compound; space group; case; functional; result
Pt4Rh4W; I4/mmm, #139; (001) surface plane, t_film = 5.8 Å; DFT (r2SCAN); "mean nearest-neighbour distance 2.659 angstrom; film thickness (nucleus to nucleus) 3.838 angstrom; closest atom–atom distance 2.589 angstrom"
BiFr3; Fm-3m, #225; (110) surface plane, t_film = 9.9 Å; DFT (r2SCAN); "mean nearest-neighbour distance 4.015 angstrom; film thickness (nucleus to nucleus) 7.780 angstrom; closest atom–atom distance 3.937 angstrom"
RhZnSn; F-43m; (110) surface, 10.7 Å film; DFT (r2SCAN); "mean nearest-neighbour distance 2.570 angstrom; film thickness (nucleus to nucleus) 8.673 angstrom; closest atom–atom distance 2.522 angstrom"
Cu3Pt; R-3m, #166; (11-20) surface plane, t_film = 6.6 Å; DFT (r2SCAN); "mean nearest-neighbour distance 2.478 angstrom; film thickness (nucleus to nucleus) 5.259 angstrom; closest atom–atom distance 2.409 angstrom"
YI3; R-3, #148; 2D sheet, number of layers: 2; HSE06+D3; "mean nearest-neighbour distance 3.026 angstrom; z_max − z_min of the atomic positions 10.65 angstrom; mean interlayer d-spacing 7.147 angstrom"
BiSnCs; P63mc, #186; (10-10) surface plane, t_film = 7.9 Å; DFT (r2SCAN); "mean nearest-neighbour distance 3.271 angstrom; film thickness (nucleus to nucleus) 7.520 angstrom; closest atom–atom distance 2.920 angstrom"
NbAs2; C2/m, #12; (100) surface plane, t_film = 12.2 Å; DFT (r2SCAN); "mean nearest-neighbour distance 2.619 angstrom; film thickness (nucleus to nucleus) 10.71 angstrom; closest atom–atom distance 2.538 angstrom"
SrBa2S3; -; (100) slab, film thickness ~11 Å, {110}-oriented with respect to the parent cubic axes, Ra in place of the outermost Ba; DFT-PBEsol; "mean nearest-neighbour distance 2.992 angstrom; z_max − z_min of the atomic positions 8.859 angstrom; minimum distance d_min from a substitution site to any atom in the rest of the slab 3.090 angstrom"